DFT results

formula; space group; system; functional; remark; result
SnGeTe3; P-31m; -; Boltzmann equation in r2SCAN+rVV10; -; "off-diagonal fraction κOD/κL at 300 K (BTE, r2SCAN) 5.87 %; average relative linewidth ⟨Γ/ω⟩ at 300 K from the r2SCAN phonon Boltzmann equation 1.68 %"
SnScCuS3; No. 62; -; HSE06 hybrid DFT; -; calculated bandgap energy 1.69 eV
AgLa5Se8; No. 82; -; r2SCAN+rVV10; -; calculated bandgap energy 1.68 eV
Hf4CuN3; No. 166; -; r2SCAN+rVV10; -; V/N 13.1 A^3/atom
Al2BeSiN4; No. 121; -; HSE06 hybrid DFT; -; enthalpy of formation -1.36 eV per atom
half-Heusler TiFeTe; -; -; DFT (PBEsol); -; "density 7.85 g/cm³; energy relative to the most stable decomposition products -45 meV/atom"
ScSbTe3; No. 62; -; HSE06 hybrid DFT; -; calculated bandgap energy 1.15 eV
CaFe2O4-type In2SrO4; -; gap: G0W0, wavelength: 589, thickness: 500; an independent-particle absorption spectrum (r2SCAN, shifted to G0W0's gap); -; "calculated absorption onset relative to the band gap 0.31 eV; real part of the complex refractive index at 589 nm 1.98; birefringence at a wavelength of 589 nm 0.031"
FeN (1 1 1); No. 216; -; r2SCAN meta-GGA; may be polar; γ_surf 1.68 J m⁻²
PdSmKO3; No. 12; -; HSE06 hybrid DFT; 4f levels left out; calculated bandgap energy 2.36 eV
LaRhP; I41md; -; r2SCAN meta-GGA; -; net magnetization 0.00 Bohr magnetons per atom
MgP2; No. 33; -; r2SCAN meta-GGA; -; "phononic thermal conductivity κph parallel to the crystallographic a axis at 300 K from the BTE at the r2SCAN level 10.82 W/(m·K); lattice thermal conductivity along the b axis at 300 K (BTE, r2SCAN) 11.94 W/(m·K); κL along c at 300 K (r2SCAN-BTE) 14.94 W/(m·K); phonon mean free path at 50% cumulative lattice thermal conductivity at 300 K (BTE, r2SCAN) 130.9 nm; isotopically pure average lattice thermal conductivity at 300 K (r2SCAN, BTE) 12.70 W/(m·K); four-phonon contribution to the total scattering rate of heat-carrying phonons at 300 K (BTE, r2SCAN) 7.3 %"
Bi4Te5S; Cm; -; r2SCAN+rVV10; -; V/N 33.6 A^3/atom
SnZnLi2Te4; No. 121; -; r2SCAN+rVV10; -; calculated bandgap energy 0.90 eV
TaCs2Cl4F2; No. 12; -; HSE06 with independent particles, at long wavelengths; -; "static-limit birefringence Δn(0) at the HSE06 independent-particle level 0.077; long-wavelength refractive index (HSE06-IPA) 1.67"
GaSiP; No. 44; -; r2SCAN+rVV10; -; B0 90 GPa
Ga6La4O15; No. 46; -; r2SCAN with the gap of HSE06, with independent particles; -; "max. principal optical refractive index extrapolated to zero photon energy 1.92; single-oscillator energy E0 10.3 eV"
Nb4GaC3; P63/mmc; -; r2SCAN meta-GGA; -; net magnetization 0.00 Bohr magnetons per atom
PbTe3; No. 123; -; r2SCAN+rVV10; -; B0 49 GPa
Y2LaTe4; No. 63; -; r2SCAN, intrinsic part, bands filled at 300 K; -; "collinear spin Hall conductivity from r2SCAN with spins parallel to the spin current 54 ħ/e S/cm; r2SCAN SHC -68 ħ/e S/cm"
Tl2Se (01-11); No. 164; -; r2SCAN meta-GGA; perhaps lowered by a distortion; γ_surf 0.13 J m⁻²
Mg2K2O3; No. 14; -; r2SCAN meta-GGA; -; enthalpy of formation -2.18 eV per atom
dehydroxylated pyrophyllite (Al2Si4O11); No. 2; -; r2SCAN+rVV10; -; "phononic thermal conductivity κph parallel to the crystallographic a axis at 300 K from the BTE at the r2SCAN level 10.04 W/(m·K); lattice thermal conductivity along the b axis at 300 K (BTE, r2SCAN) 10.27 W/(m·K); κL along c at 300 K (r2SCAN-BTE) 1.86 W/(m·K); phonon mean free path at 50% cumulative lattice thermal conductivity at 300 K (BTE, r2SCAN) 8.8 nm; isotopically pure average lattice thermal conductivity at 300 K (r2SCAN, BTE) 7.74 W/(m·K); four-phonon contribution to the total scattering rate of heat-carrying phonons at 300 K (BTE, r2SCAN) 20.8 %"
wurtzite MgTe; -; -; HSE06 hybrid DFT; -; largest principal value of the lattice thermal conductivity tensor at 300 K (HSE06, phonon BTE) 17.16 W/(m·K)
Cu2BaO3; No. 65; -; r2SCAN+U; -; "modulus of rigidity 46 GPa; tensile modulus 118 GPa"
SrSeO4 (0 0 1); No. 60; -; r2SCAN meta-GGA; -; IP 7.57 eV
CoBaTeO6; No. 149; -; HSE06 hybrid DFT; -; calculated minimum direct band gap 3.07 eV
Heusler InZrPd2; -; -; r2SCAN meta-GGA; -; "modulus of rigidity 36 GPa; tensile modulus 101 GPa"
Mn2Ga3; P4132; -; r2SCAN meta-GGA; -; enthalpy of formation -0.11 eV per atom
PdCd6O8 (1 0 0); No. 225; -; r2SCAN meta-GGA; -; γ_surf 0.88 J m⁻²
SiS2; No. 137; -; a model fitted to full electron-phonon transport (PBEsol, on bands fitted to HSE06's); -; optimal orientation-averaged p-type S²σ from a model fitted to full e-ph matrix elements 15 μW/(cm K²)
Al3AuHf2; No. 166; -; r2SCAN meta-GGA; -; "ratio of the second-largest to the largest principal plasma energy 0.88; total solar absorptance of a smooth, flat surface 44 %; visible light transmission (VLT) at 10 nm film thickness 22 %; localized surface plasmon resonance quality factor −ε1/ε2 at 633 nm 0.00; spectral reflectance at 633 nm 52 %; variation of reflectance R with polarisation at 633 nm 7 points"